crystal & case & method & remark & adsorption energy for molecular (undissociated) adsorption, negative if favorable [eV] \\
\hline
Cu(100)-c(2×2)-Cl (fourfold hollow sites) & MoO2Cl2 adsorbed, 1.01 nm² surface unit cell & rev-vdW-DF2//r2SCAN+rVV10 & not checked against measurements & -0.34 \\
H-covered Ru(0001) (1 ML, fcc sites) & MoF6 adsorbed, 1.01 nm² surface unit cell & RPBE//r2SCAN+rVV10 & not checked against measurements; a structure isn't fully relaxed & 0.03 \\
bare Ir(111) & MoO2Cl2 adsorbed on a full inhibitor layer of aniline (bound by aniline → aniline*; 1.3 per nm²), 1.59 nm² cell & rev-vdW-DF2//r2SCAN+rVV10 & not checked against measurements & -2.29 \\
amorphous Si$_3$N$_4$ with surface densities of 4.3 NH$_2$ and 4.3 NH per nm² & bis(ethylcyclopentadienyl)ruthenium adsorbed on a full inhibitor layer of octylphosphonic acid (bound by OctPO3H2 + NH2* → PC8H18O3* + NH3; 4.3 per nm²), less one molecule per cell,, 1.16 nm² surface unit cell & rev-vdW-DF2//r2SCAN+rVV10 & not checked against measurements; one patch of a glass that a learned potential made; the reference layer relaxed to a lower form; the slab has a lower form & -0.55 \\
HfO$_2$ (amorphous, 6.7 surface F per nm²) & bis(ethylcyclopentadienyl)ruthenium adsorbed on a full inhibitor layer of aniline (bound by aniline → aniline*; 3.3 per nm²), 1.19 nm² surface unit cell & HSE06-D3(BJ)//r2SCAN+rVV10 & not checked against measurements; one patch of a glass that a learned potential made; the slab has a lower form & -0.89 \\
amorphous Al$_2$O$_3$ with 7.2 OH/nm² & H2 adsorbed on a full inhibitor layer of butyltrihydroxysilane (bound by Si(nBu)(OH)3 + OH* → SiC4H11O3* + H2O; 3.6 per nm²), 1.11 nm² surface unit cell & ωB97M-V//r2SCAN+rVV10 & r2SCAN+rVV10 missed its lab check on layers' densities and losses; one patch of a glass that a learned potential made; the slab has a lower form & -0.04 \\
bare Pt(111) & MoCl5 adsorbed on a full inhibitor layer of pyridine (bound by pyridine → C5H4N* + ½ H2; 4.2 per nm²), 1.67 nm² cell & r2SCAN+rVV10 & not checked against measurements; the adsorbed precursor is ionized, so this holds only at about one per cell & -2.30 \\
amorphous SiO$_2$ with 4.1 OH/nm² & MoO2Cl2 adsorbed on a full inhibitor layer of octylphosphonic acid (bound by OctPO3H2 + OH* → PC8H18O3* + H2O; 4.1 per nm²), less one molecule per cell,, 1.45 nm² surface unit cell & rev-vdW-DF2//r2SCAN+rVV10 & not checked against measurements; one patch of a glass that a learned potential made; the reference layer relaxed to a lower form; the slab has a lower form & -0.33 \\
hydroxylated monoclinic ZrO2(-111), with 4.5 bridging OH per nm², carrying the product of O-H* + Ru(EtCp)(dmpd) → O-Ru(EtCp)* + Hdmpd & H2 adsorbed, 1.33 nm² surface unit cell & r2SCAN+rVV10 & not checked against measurements; includes a rearrangement of the surface & -0.06 \\
clean TiN(100) & MoCl5 adsorbed on a full inhibitor layer of diethyl sulfide (bound by Et2S → C2H5S* + C2H5*; 2.2 per nm²), 1.78 nm² surface unit cell & optB88-vdW//r2SCAN+rVV10 & not checked against measurements & -3.25 \\
bare cubic TaN(100), distorted & HfCl4 adsorbed on a full inhibitor layer of butylphosphonic acid (bound by BuPO3H2 → PC4H10O3* + ½ H2; 5.2 per nm²), 1.54 nm² surface unit cell & optB88-vdW//r2SCAN+rVV10 & not checked against measurements; includes a change in the slab's buckling; the ideal slab's distortion is peculiar to this cell & -0.62 \\
hydroxyl-covered hexagonal La$_2$O$_3$(0001) (OH coverage 10.0 nm⁻²) & tricarbonyl(trimethylenemethane)ruthenium adsorbed on a full inhibitor layer of butanethiol (bound by BuSH + OH* → C4H9S* + H2O; 5.8 per nm²), less one molecule per cell,, 1.20 nm² surface unit cell & optB88-vdW//r2SCAN+rVV10 & not checked against measurements; the slab has a lower form; the surface has many forms, and lower ones may exist & -0.86 \\
bare W(110) & MoCl5 adsorbed on a full inhibitor layer of butanal (bound by butanal → C4H7O* + ½ H2; 4.0 per nm²), less one molecule per cell,, 1.48 nm² cell & r2SCAN+rVV10 & not checked against measurements; the inhibitors move aside, over an unknown barrier & -4.65 \\
Si(100)-(2×1), with one OH and one H on each dimer, and every OH on the same side of the row & MoCl5 adsorbed, 1.18 nm² cell & rev-vdW-DF2//r2SCAN+rVV10 & not checked against measurements; a lower, reacted state exists; includes a surface proton's move & -1.55 \\
clean Co(0001) & bis(ethylcyclopentadienyl)ruthenium adsorbed on a full inhibitor layer of acetic acid (bound by AcOH → C2H3O2* + ½ H2; 6.8 per nm²), less one molecule per cell,, 1.47 nm² surface unit cell & rev-vdW-DF2//r2SCAN+rVV10 & not checked against measurements & -0.60 \\
Ge(100)-(2×1):H with one H per dimer atom & bis(ethylcyclopentadienyl)ruthenium adsorbed, 1.28 nm² surface unit cell & rev-vdW-DF2//r2SCAN+rVV10 & not checked against measurements & -0.61 \\